Computed values

| formula | space group | case | functional | valence band maximum below the vacuum level [eV] |
|---|---|---|---|---|
| AgZrO(AsO4) | C2/c | (110) surface, top layer Ag (out of AgAs), then O, As (out of AgAs) and O, from the bulk band edges | DFT (r2SCAN) | 6.45 |
| TlBaVO4 | Pnma | (100) surface, top layer Tl, then 3 O (out of VO3), V (out of VO3) and Ba2O2, from the bulk band edges | DFT (r2SCAN) | 6.51 |
| CdAl4O7 | C2/c | (111) surface, ending in Cd over Al, from the bulk band edges | hybrid DFT (HSE06) | 8.68 |
| thortveitite-type Zn2P2O7 | - | (110) surface, top layer 2 O, then Zn, from the bulk band edges | DFT (r2SCAN) | 7.68 |
| MgHgSn2As4 | I-4 | (110) surface, top layer MgSnAs2, then HgSnAs2, from the bulk band edges | r²SCAN+rVV10 | 5.02 |
| BaCrO4 | Pnma | (001) surface, top layer O, then O and Ba, from the bulk band edges | hybrid DFT (HSE06) | 8.38 |
| Gd3CuSiS7 | P63 | (11-20) surface, ending in Gd over GdS, from the bulk band edges | DFT (r2SCAN) | 4.47 |
| Ba3O2S | P-3m1 | (10-11) surface, top layer a half layer of S, then Ba, from the bulk band edges | DFT (r2SCAN) | 4.36 |
| CuNiFe4O8 | C2/m | (100) surface, top layer a half layer of Fe2O2, then O, from the bulk band edges | hybrid DFT (HSE06) | 8.51 |
| AgZn2GaS4 | I-42m | (110) surface, ending in AgGaS2 over S, from the bulk band edges | hybrid DFT (HSE06) | 6.54 |
| Ni3GeS4 | C2 | (111) surface, top layer 2 Ni, then Ge, from the bulk band edges | DFT (r2SCAN) | 4.74 |
| Cs3In2Br9 | P63/mmc | (0001) surface, top layer Cs, then 3 Br, from the bulk band edges | r²SCAN+rVV10 | 6.56 |